Relaxed structures from a DFT study of a neutral N atom on Si's site in clean Si(001)-2×1, strained by +1.5% in its plane

They can include metastable forms and reference structures, such as a clean host or a free molecule. Learned potentials proposed many of the starting structures, and made any amorphous part.

A slab (H32NSi223, net moment 1 μB), relaxed in r2SCAN+rVV10 with the first 64 atoms held:
256
Lattice="15.6054 0 0 0 15.6054 0 0 0 30" pbc="T T F"
H 1.144 1.951 6
H 2.758 1.951 6
H 5.045 1.951 6
H 6.659 1.951 6
H 8.946 1.951 6
H 10.56 1.951 6
H 12.848 1.951 6
H 14.462 1.951 6
H 1.144 5.852 6
H 2.758 5.852 6
H 5.045 5.852 6
H 6.659 5.852 6
H 8.946 5.852 6
H 10.56 5.852 6
H 12.848 5.852 6
H 14.462 5.852 6
H 1.144 9.753 6
H 2.758 9.753 6
H 5.045 9.753 6
H 6.659 9.753 6
H 8.946 9.753 6
H 10.56 9.753 6
H 12.848 9.753 6
H 14.462 9.753 6
H 1.144 13.655 6
H 2.758 13.655 6
H 5.045 13.655 6
H 6.659 13.655 6
H 8.946 13.655 6
H 10.56 13.655 6
H 12.848 13.655 6
H 14.462 13.655 6
Si 0 1.951 6.955
Si 3.901 1.951 6.955
Si 7.803 1.951 6.955
Si 11.704 1.951 6.955
Si 0 5.852 6.955
Si 3.901 5.852 6.955
Si 7.803 5.852 6.955
Si 11.704 5.852 6.955
Si 0 9.753 6.955
Si 3.901 9.753 6.955
Si 7.803 9.753 6.955
Si 11.704 9.753 6.955
Si 0 13.655 6.955
Si 3.901 13.655 6.955
Si 7.803 13.655 6.955
Si 11.704 13.655 6.955
Si 0 0 8.3
Si 3.901 0 8.3
Si 7.803 0 8.3
Si 11.704 0 8.3
Si 0 3.901 8.3
Si 3.901 3.901 8.3
Si 7.803 3.901 8.3
Si 11.704 3.901 8.3
Si 0 7.803 8.3
Si 3.901 7.803 8.3
Si 7.803 7.803 8.3
Si 11.704 7.803 8.3
Si 0 11.704 8.3
Si 3.901 11.704 8.3
Si 7.803 11.704 8.3
Si 11.704 11.704 8.3
Si 1.949 0.001 9.638
Si 5.852 0.002 9.646
Si 9.756 0.002 9.638
Si 1.95 3.902 9.637
Si 5.852 3.901 9.644
Si 9.754 3.902 9.637
Si 13.654 3.903 9.647
Si 1.95 7.801 9.637
Si 5.852 7.801 9.645
Si 9.754 7.801 9.637
Si 13.655 7.8 9.648
Si 1.949 11.703 9.638
Si 5.852 11.704 9.645
Si 9.754 11.703 9.638
Si 13.655 11.702 9.649
Si 13.655 0.006 9.655
Si 1.948 1.953 10.977
Si 5.852 1.954 10.993
Si 9.757 1.953 10.977
Si 13.655 1.964 11.006
Si 13.655 5.849 10.997
Si 1.949 5.85 10.978
Si 5.852 5.85 10.991
Si 9.754 5.85 10.977
Si 13.655 9.748 10.997
Si 1.949 9.75 10.977
Si 5.852 9.751 10.989
Si 9.756 9.75 10.976
Si 1.945 13.655 10.976
Si 5.852 13.655 10.989
Si 9.758 13.655 10.975
Si 13.654 13.654 10.995
Si 0.015 1.964 12.341
Si 3.89 1.955 12.325
Si 7.815 1.954 12.325
Si 11.69 1.965 12.342
Si 0.01 5.848 12.333
Si 3.892 5.849 12.325
Si 7.812 5.849 12.326
Si 11.694 5.848 12.332
Si 0.01 9.745 12.332
Si 7.813 9.749 12.323
Si 11.694 9.745 12.333
Si 3.892 9.751 12.323
Si 0.006 13.653 12.333
Si 3.889 13.658 12.319
Si 7.816 13.659 12.319
Si 11.696 13.651 12.333
Si 0.006 0.006 13.67
Si 3.882 0.004 13.662
Si 7.815 0.003 13.664
Si 11.69 0.004 13.667
Si 0.032 3.914 13.699
Si 3.891 3.902 13.674
Si 7.821 3.901 13.672
Si 11.68 3.917 13.702
Si 0.012 7.792 13.68
Si 3.886 7.799 13.666
Si 7.811 7.798 13.668
Si 11.684 7.792 13.679
Si 0.014 11.695 13.674
Si 3.888 11.707 13.656
Si 7.825 11.706 13.654
Si 11.696 11.694 13.677
Si 1.945 0.008 15.033
Si 5.847 0.008 14.971
Si 9.753 0.007 15.034
Si 13.648 0 14.986
Si 5.858 3.896 14.979
Si 13.661 3.9 14.998
Si 1.955 7.792 15.047
Si 5.847 7.8 14.979
Si 9.741 7.792 15.049
Si 13.649 7.788 14.991
Si 1.958 11.697 15.037
Si 5.859 11.719 14.952
Si 9.752 11.695 15.041
Si 13.66 11.684 14.996
Si 1.981 3.925 15.083
Si 9.731 3.926 15.084
Si 13.651 1.947 16.328
Si 5.852 1.951 16.314
Si 5.852 5.841 16.307
Si 13.658 5.845 16.333
Si 13.653 9.726 16.333
Si 5.852 9.775 16.274
Si 13.657 13.647 16.307
Si 5.855 13.663 16.291
Si 9.751 1.95 16.403
Si 1.954 1.95 16.404
Si 1.952 9.739 16.39
Si 9.749 9.736 16.396
Si 1.945 13.657 16.375
Si 9.761 13.656 16.377
Si 2.004 5.884 16.464
Si 9.7 5.884 16.468
Si 11.741 1.938 17.714
Si 15.564 1.935 17.706
Si 3.948 1.958 17.702
Si 7.758 1.956 17.699
Si 11.733 5.831 17.705
Si 15.58 5.838 17.71
Si 11.731 9.721 17.708
Si 15.575 9.722 17.703
Si 3.96 9.763 17.666
Si 7.74 9.758 17.674
Si 11.75 13.638 17.685
Si 15.566 13.64 17.687
Si 3.939 13.672 17.66
Si 7.769 13.674 17.664
Si 4.036 5.909 17.79
Si 7.666 5.912 17.794
Si 15.526 3.883 19.048
Si 11.713 7.762 19.047
Si 3.934 11.721 18.98
Si 7.725 11.719 18.979
Si 11.742 11.687 19.028
Si 15.522 11.683 19.02
Si 3.988 15.6 19.025
Si 7.773 15.603 19.032
Si 11.793 15.576 19.038
Si 15.572 15.581 19.042
Si 3.95 3.901 19.066
Si 7.698 3.897 19.058
Si 11.724 3.888 19.064
Si 0.038 7.773 19.057
Si 4.288 7.92 19.113
Si 7.435 7.916 19.135
N 5.855 8.239 20.043
Si 2.147 7.779 20.239
Si 9.626 7.771 20.233
Si 1.928 11.692 20.213
Si 9.715 11.698 20.216
Si 1.989 15.59 20.245
Si 9.79 15.592 20.249
Si 1.924 3.885 20.266
Si 9.696 3.897 20.276
Si 5.825 11.645 20.412
Si 5.824 3.798 20.536
Si 13.626 3.863 20.513
Si 13.681 7.76 20.494
Si 13.63 11.66 20.491
Si 5.885 15.537 20.484
Si 13.686 15.547 20.51
Si 5.847 9.464 21.415
Si 1.941 9.734 21.512
Si 9.764 9.727 21.489
Si 1.964 13.629 21.539
Si 1.959 1.925 21.571
Si 9.751 1.932 21.572
Si 1.999 5.836 21.58
Si 9.709 5.847 21.609
Si 9.751 13.633 21.556
Si 5.858 13.568 21.838
Si 5.857 1.845 21.917
Si 13.659 1.893 21.886
Si 13.656 5.814 21.9
Si 13.654 9.704 21.877
Si 13.662 13.583 21.91
Si 5.862 5.551 22.103
Si 7.84 9.616 22.833
Si 3.872 9.465 22.888
Si 3.807 13.674 23.043
Si 3.779 1.765 23.126
Si 11.592 1.787 23.097
Si 7.941 1.923 23.114
Si 0.125 1.97 23.096
Si 0.13 5.686 23.11
Si 11.574 5.906 23.111
Si 11.565 9.591 23.056
Si 0.139 9.768 23.06
Si 7.894 13.427 23.075
Si 0.156 13.452 23.1
Si 11.567 13.679 23.114
Si 7.92 5.561 23.236
Si 3.783 5.845 23.167
Si 3.038 11.541 23.657
Si 8.776 7.648 23.759
Si 1.045 7.723 23.793
Si 10.623 11.61 23.766
Si 1.013 15.513 23.82
Si 8.803 15.456 23.828
Si 2.884 3.802 23.894
Si 10.74 3.829 23.859
Si 8.351 11.473 24.348
Si 0.643 3.821 24.513
Si 3.281 7.768 24.478
Si 10.993 7.768 24.5
Si 0.827 11.58 24.456
Si 3.237 15.492 24.498
Si 11.029 15.535 24.512
Si 8.532 3.718 24.605

A slab (H32NSi223, net moment 1 μB), relaxed in r2SCAN+rVV10 with the first 64 atoms held:
256
Lattice="15.6054 0 0 0 15.6054 0 0 0 30" pbc="T T F"
H 1.144 1.951 6
H 2.758 1.951 6
H 5.045 1.951 6
H 6.659 1.951 6
H 8.946 1.951 6
H 10.56 1.951 6
H 12.848 1.951 6
H 14.462 1.951 6
H 1.144 5.852 6
H 2.758 5.852 6
H 5.045 5.852 6
H 6.659 5.852 6
H 8.946 5.852 6
H 10.56 5.852 6
H 12.848 5.852 6
H 14.462 5.852 6
H 1.144 9.753 6
H 2.758 9.753 6
H 5.045 9.753 6
H 6.659 9.753 6
H 8.946 9.753 6
H 10.56 9.753 6
H 12.848 9.753 6
H 14.462 9.753 6
H 1.144 13.655 6
H 2.758 13.655 6
H 5.045 13.655 6
H 6.659 13.655 6
H 8.946 13.655 6
H 10.56 13.655 6
H 12.848 13.655 6
H 14.462 13.655 6
Si 0 1.951 6.955
Si 3.901 1.951 6.955
Si 7.803 1.951 6.955
Si 11.704 1.951 6.955
Si 0 5.852 6.955
Si 3.901 5.852 6.955
Si 7.803 5.852 6.955
Si 11.704 5.852 6.955
Si 0 9.753 6.955
Si 3.901 9.753 6.955
Si 7.803 9.753 6.955
Si 11.704 9.753 6.955
Si 0 13.655 6.955
Si 3.901 13.655 6.955
Si 7.803 13.655 6.955
Si 11.704 13.655 6.955
Si 0 0 8.3
Si 3.901 0 8.3
Si 7.803 0 8.3
Si 11.704 0 8.3
Si 0 3.901 8.3
Si 3.901 3.901 8.3
Si 7.803 3.901 8.3
Si 11.704 3.901 8.3
Si 0 7.803 8.3
Si 3.901 7.803 8.3
Si 7.803 7.803 8.3
Si 11.704 7.803 8.3
Si 0 11.704 8.3
Si 3.901 11.704 8.3
Si 7.803 11.704 8.3
Si 11.704 11.704 8.3
Si 5.851 0 9.645
Si 9.754 0 9.639
Si 13.656 0 9.645
Si 1.951 3.902 9.641
Si 5.852 3.902 9.644
Si 9.753 3.901 9.637
Si 13.655 3.902 9.644
Si 1.951 7.803 9.641
Si 5.852 7.803 9.644
Si 9.754 7.803 9.636
Si 13.655 7.803 9.644
Si 1.951 11.703 9.641
Si 5.852 11.704 9.644
Si 9.753 11.704 9.637
Si 13.655 11.704 9.644
Si 1.951 0 9.652
Si 1.951 1.96 10.994
Si 5.851 1.952 10.99
Si 9.753 1.952 10.978
Si 13.656 1.952 10.99
Si 1.951 5.853 10.983
Si 5.852 5.853 10.989
Si 9.753 5.852 10.973
Si 13.654 5.853 10.989
Si 1.951 9.752 10.983
Si 5.852 9.753 10.989
Si 9.753 9.753 10.974
Si 13.654 9.753 10.989
Si 1.951 13.646 10.994
Si 5.851 13.654 10.99
Si 9.753 13.653 10.978
Si 13.655 13.654 10.99
Si -0.001 1.96 12.34
Si 3.903 1.961 12.34
Si 7.808 1.951 12.324
Si 11.698 1.952 12.325
Si 0.003 5.854 12.329
Si 3.899 5.854 12.33
Si 7.812 5.852 12.322
Si 11.694 5.852 12.323
Si 0.003 9.75 12.329
Si 3.899 9.752 12.33
Si 7.811 9.752 12.322
Si 11.695 9.754 12.322
Si -0.001 13.645 12.34
Si 3.902 13.645 12.34
Si 7.808 13.654 12.324
Si 11.698 13.654 12.325
Si 0.005 0 13.67
Si 3.891 0 13.67
Si 7.811 0 13.665
Si 11.688 0 13.664
Si 3.91 3.917 13.69
Si 7.818 3.903 13.664
Si 11.696 3.904 13.667
Si 15.603 3.917 13.688
Si 0.002 7.802 13.674
Si 3.894 7.803 13.674
Si 7.813 7.802 13.665
Si 11.685 7.803 13.663
Si 3.91 11.689 13.69
Si 7.818 11.702 13.664
Si 11.696 11.702 13.667
Si 15.603 11.687 13.688
Si 1.948 0 15.031
Si 5.852 0 14.987
Si 9.749 0 15.031
Si 13.646 0 14.982
Si 1.954 3.906 15.033
Si 5.883 3.925 15.016
Si 9.756 3.891 15.025
Si 13.634 3.927 15.017
Si 1.947 7.803 15.029
Si 5.86 7.803 14.994
Si 9.748 7.803 15.033
Si 13.637 7.803 14.99
Si 1.954 11.699 15.033
Si 5.883 11.68 15.016
Si 9.756 11.714 15.025
Si 13.634 11.678 15.017
Si 5.86 1.955 16.317
Si 13.649 1.954 16.313
Si 5.86 13.65 16.317
Si 13.65 13.651 16.312
Si 9.753 1.948 16.385
Si 1.95 1.954 16.38
Si 9.751 5.841 16.372
Si 1.95 5.856 16.381
Si 5.892 5.887 16.366
Si 13.615 5.892 16.365
Si 1.95 9.749 16.381
Si 5.892 9.718 16.366
Si 13.615 9.713 16.366
Si 9.751 9.765 16.372
Si 1.95 13.652 16.38
Si 9.753 13.657 16.385
Si 7.769 1.949 17.696
Si 11.74 1.949 17.688
Si 3.94 1.955 17.681
Si 15.566 1.952 17.682
Si 3.943 5.852 17.685
Si 15.563 5.857 17.686
Si 15.563 9.749 17.686
Si 3.943 9.752 17.685
Si 3.94 13.649 17.681
Si 7.769 13.657 17.695
Si 11.74 13.656 17.688
Si 15.566 13.654 17.682
Si 7.837 5.878 17.76
Si 11.668 5.878 17.755
Si 7.836 9.728 17.76
Si 11.668 9.727 17.756
Si 3.979 0 19.01
Si 7.782 0 19.033
Si 11.783 0 19.024
Si 15.575 0 19.02
Si 3.932 3.904 19.027
Si 7.742 3.898 19.043
Si 11.724 3.896 19.034
Si 15.522 3.904 19.019
Si 4.015 7.802 19.006
Si 15.533 7.803 19.017
Si 3.933 11.701 19.027
Si 7.742 11.709 19.042
Si 11.725 11.709 19.034
Si 15.522 11.702 19.019
Si 8.06 7.803 19.185
Si 11.475 7.802 19.187
Si 1.985 -0.001 20.234
Si 9.794 -0.001 20.247
Si 1.915 3.904 20.241
Si 1.984 7.802 20.24
N 9.759 7.802 20.202
Si 1.915 11.7 20.241
Si 9.731 3.994 20.272
Si 9.731 11.612 20.271
Si 5.872 0 20.465
Si 13.69 0 20.475
Si 5.823 3.907 20.481
Si 13.626 3.91 20.476
Si 5.96 7.803 20.459
Si 13.592 7.803 20.466
Si 5.823 11.698 20.481
Si 13.626 11.697 20.476
Si 9.772 6.149 21.341
Si 9.772 9.458 21.34
Si 1.947 1.949 21.548
Si 9.765 1.983 21.536
Si 9.766 13.622 21.537
Si 1.948 13.655 21.548
Si 1.946 5.855 21.553
Si 1.947 9.749 21.552
Si 5.819 5.878 21.842
Si 13.656 5.871 21.847
Si 5.819 9.727 21.842
Si 13.656 9.735 21.847
Si 5.832 1.946 21.854
Si 13.656 1.954 21.856
Si 5.832 13.66 21.854
Si 13.657 13.652 21.856
Si 7.934 5.886 22.926
Si 11.555 6.083 22.949
Si 11.555 9.524 22.949
Si 7.935 9.718 22.926
Si 7.91 2.021 23.025
Si 7.909 13.583 23.025
Si 3.773 1.848 23.083
Si 11.59 1.866 23.057
Si 0.115 2.054 23.078
Si 0.11 5.762 23.081
Si 3.772 5.971 23.094
Si 3.771 9.637 23.093
Si 0.11 9.842 23.081
Si 0.116 13.551 23.078
Si 11.591 13.741 23.057
Si 3.773 13.759 23.083
Si 10.749 3.984 23.583
Si 10.751 11.623 23.584
Si 0.989 0 23.81
Si 8.811 -0.001 23.78
Si 2.904 3.909 23.804
Si 0.996 7.802 23.821
Si 8.877 7.802 23.814
Si 2.904 11.7 23.804
Si 8.545 3.996 24.172
Si 8.546 11.608 24.172
Si 3.215 0.001 24.494
Si 11.033 0.001 24.48
Si 0.675 3.907 24.482
Si 3.222 7.804 24.526
Si 0.677 11.697 24.48
Si 11.12 7.803 24.562

A slab (H32NSi223, net moment 1 μB), relaxed in r2SCAN+rVV10 with the first 64 atoms held:
256
Lattice="15.6054 0 0 0 15.6054 0 0 0 30" pbc="T T F"
H 1.144 1.951 6
H 2.758 1.951 6
H 5.045 1.951 6
H 6.659 1.951 6
H 8.946 1.951 6
H 10.56 1.951 6
H 12.848 1.951 6
H 14.462 1.951 6
H 1.144 5.852 6
H 2.758 5.852 6
H 5.045 5.852 6
H 6.659 5.852 6
H 8.946 5.852 6
H 10.56 5.852 6
H 12.848 5.852 6
H 14.462 5.852 6
H 1.144 9.753 6
H 2.758 9.753 6
H 5.045 9.753 6
H 6.659 9.753 6
H 8.946 9.753 6
H 10.56 9.753 6
H 12.848 9.753 6
H 14.462 9.753 6
H 1.144 13.655 6
H 2.758 13.655 6
H 5.045 13.655 6
H 6.659 13.655 6
H 8.946 13.655 6
H 10.56 13.655 6
H 12.848 13.655 6
H 14.462 13.655 6
Si 0 1.951 6.955
Si 3.901 1.951 6.955
Si 7.803 1.951 6.955
Si 11.704 1.951 6.955
Si 0 5.852 6.955
Si 3.901 5.852 6.955
Si 7.803 5.852 6.955
Si 11.704 5.852 6.955
Si 0 9.753 6.955
Si 3.901 9.753 6.955
Si 7.803 9.753 6.955
Si 11.704 9.753 6.955
Si 0 13.655 6.955
Si 3.901 13.655 6.955
Si 7.803 13.655 6.955
Si 11.704 13.655 6.955
Si 0 0 8.3
Si 3.901 0 8.3
Si 7.803 0 8.3
Si 11.704 0 8.3
Si 0 3.901 8.3
Si 3.901 3.901 8.3
Si 7.803 3.901 8.3
Si 11.704 3.901 8.3
Si 0 7.803 8.3
Si 3.901 7.803 8.3
Si 7.803 7.803 8.3
Si 11.704 7.803 8.3
Si 0 11.704 8.3
Si 3.901 11.704 8.3
Si 7.803 11.704 8.3
Si 11.704 11.704 8.3
Si 5.851 0 9.645
Si 9.753 0 9.639
Si 13.656 0 9.645
Si 1.951 3.902 9.641
Si 5.852 3.901 9.644
Si 9.754 3.901 9.637
Si 13.655 3.902 9.644
Si 1.95 7.803 9.641
Si 5.852 7.803 9.644
Si 9.753 7.803 9.636
Si 13.655 7.803 9.644
Si 1.951 11.703 9.641
Si 5.852 11.704 9.644
Si 9.754 11.704 9.637
Si 13.655 11.704 9.644
Si 1.95 0 9.652
Si 1.951 1.96 10.994
Si 5.851 1.952 10.99
Si 9.753 1.952 10.978
Si 13.656 1.952 10.99
Si 1.95 5.853 10.983
Si 5.853 5.853 10.989
Si 9.754 5.852 10.974
Si 13.654 5.853 10.989
Si 1.95 9.752 10.983
Si 5.853 9.753 10.989
Si 9.754 9.753 10.973
Si 13.654 9.753 10.989
Si 1.95 13.646 10.994
Si 5.851 13.654 10.99
Si 9.753 13.653 10.978
Si 13.656 13.654 10.99
Si -0.001 1.96 12.34
Si 3.902 1.961 12.34
Si 7.809 1.952 12.325
Si 11.698 1.951 12.324
Si 0.003 5.854 12.33
Si 3.898 5.855 12.329
Si 7.812 5.852 12.322
Si 11.695 5.853 12.322
Si 0.003 9.751 12.33
Si 3.898 9.751 12.329
Si 7.812 9.753 12.323
Si 11.695 9.753 12.322
Si -0.001 13.645 12.34
Si 3.902 13.645 12.34
Si 7.809 13.653 12.325
Si 11.698 13.655 12.324
Si 0.01 0 13.67
Si 3.896 0 13.67
Si 7.819 0 13.664
Si 11.696 0 13.665
Si 3.904 3.918 13.688
Si 7.811 3.903 13.667
Si 11.689 3.904 13.664
Si 15.597 3.916 13.69
Si 0.007 7.802 13.674
Si 3.9 7.803 13.674
Si 7.822 7.802 13.664
Si 11.694 7.803 13.665
Si 3.903 11.688 13.688
Si 7.811 11.701 13.667
Si 11.689 11.702 13.664
Si 15.597 11.688 13.69
Si 1.954 0 15.032
Si 5.86 0 14.982
Si 9.758 0 15.031
Si 13.655 0 14.987
Si 1.948 3.906 15.033
Si 5.872 3.927 15.017
Si 9.75 3.891 15.025
Si 13.624 3.925 15.017
Si 1.954 7.803 15.029
Si 5.869 7.803 14.99
Si 9.759 7.802 15.033
Si 13.647 7.803 14.995
Si 1.948 11.699 15.033
Si 5.873 11.678 15.017
Si 9.751 11.714 15.025
Si 13.623 11.68 15.016
Si 5.857 1.954 16.312
Si 13.646 1.956 16.317
Si 13.647 13.65 16.317
Si 5.857 13.651 16.313
Si 9.754 1.948 16.385
Si 1.951 1.953 16.38
Si 9.755 5.841 16.372
Si 1.951 5.856 16.381
Si 5.892 5.892 16.366
Si 13.614 5.888 16.366
Si 1.951 9.749 16.381
Si 5.892 9.713 16.365
Si 13.614 9.718 16.366
Si 9.756 9.765 16.372
Si 1.951 13.652 16.38
Si 9.754 13.657 16.385
Si 7.766 1.95 17.688
Si 11.738 1.948 17.696
Si 3.94 1.951 17.682
Si 15.566 1.956 17.681
Si 3.944 5.857 17.686
Si 15.564 5.853 17.685
Si 3.944 9.749 17.686
Si 15.564 9.753 17.685
Si 15.567 13.65 17.681
Si 3.941 13.653 17.682
Si 7.767 13.657 17.688
Si 11.738 13.656 17.696
Si 7.839 5.878 17.755
Si 11.671 5.877 17.761
Si 7.838 9.728 17.755
Si 11.67 9.728 17.76
Si 3.931 0 19.02
Si 7.723 0.001 19.024
Si 11.725 0 19.034
Si 15.527 0 19.009
Si 3.984 3.903 19.019
Si 7.782 3.896 19.034
Si 11.765 3.897 19.043
Si 15.574 3.904 19.027
Si 3.974 7.803 19.016
Si 15.492 7.803 19.006
Si 3.984 11.702 19.019
Si 7.782 11.709 19.034
Si 11.765 11.708 19.043
Si 15.574 11.702 19.028
Si 8.031 7.803 19.187
Si 11.448 7.802 19.185
Si 1.915 0 20.234
Si 9.712 0 20.248
Si 1.986 3.904 20.241
Si 1.917 7.803 20.239
N 9.748 7.803 20.202
Si 1.987 11.701 20.242
Si 9.776 3.993 20.272
Si 9.776 11.611 20.272
Si 5.817 0 20.474
Si 13.635 0 20.466
Si 5.88 3.909 20.476
Si 13.684 3.907 20.482
Si 5.914 7.802 20.466
Si 13.547 7.803 20.46
Si 5.88 11.696 20.476
Si 13.684 11.698 20.482
Si 9.735 6.149 21.34
Si 9.735 9.455 21.34
Si 1.954 1.949 21.549
Si 9.74 1.983 21.537
Si 9.741 13.622 21.536
Si 1.954 13.656 21.549
Si 1.956 5.856 21.552
Si 1.956 9.749 21.553
Si 5.85 5.87 21.846
Si 13.689 5.879 21.843
Si 5.85 9.734 21.847
Si 13.689 9.727 21.843
Si 13.676 1.946 21.855
Si 5.85 1.954 21.856
Si 5.851 13.651 21.855
Si 13.675 13.66 21.855
Si 11.572 5.889 22.926
Si 7.952 6.082 22.949
Si 7.952 9.523 22.948
Si 11.573 9.72 22.927
Si 11.596 2.022 23.024
Si 11.596 13.584 23.025
Si 0.128 1.845 23.085
Si 7.915 1.865 23.058
Si 3.786 2.054 23.078
Si 3.791 5.762 23.08
Si 0.131 5.969 23.092
Si 0.131 9.635 23.093
Si 3.792 9.843 23.082
Si 3.787 13.553 23.078
Si 7.916 13.74 23.057
Si 0.128 13.758 23.084
Si 8.755 3.983 23.584
Si 8.757 11.622 23.582
Si 2.912 0.001 23.81
Si 10.693 0.001 23.779
Si 1 3.905 23.802
Si 2.906 7.803 23.822
Si 10.629 7.805 23.815
Si 0.999 11.698 23.804
Si 10.96 3.998 24.169
Si 10.961 11.61 24.173
Si 0.686 -0.001 24.499
Si 8.472 -0.001 24.481
Si 3.227 3.907 24.481
Si 0.68 7.801 24.527
Si 3.227 11.7 24.482
Si 8.386 7.803 24.562
